{"formula": "Rb₃NbSe₂S₂", "sg": "Fmm2", "xc": "r²SCAN+rVV10", "calculated band gap [eV]": 2.4}
{"formula": "Tl₂TiWO₆", "sg": "R3m", "xc": "HSE06", "formation energy [eV per atom]": -1.9}